Computed values

Al4P3Sb (P3m1) / MACE-MPA-0 (machine-learned potential) / E_f -0.5 eV/atom
MgLaPt (P4/nmm) / DFT (r2SCAN) / E_f -0.9 eV/atom
Cs3AuI2 (I4/mmm) / mBEEF / E_f -1.4 eV/atom
TiAg3Se4 (P-43m) / hybrid DFT (HSE06) (remark: doubtful: it includes the strain energy of another functional's geometry) / E_f -0.5 eV/atom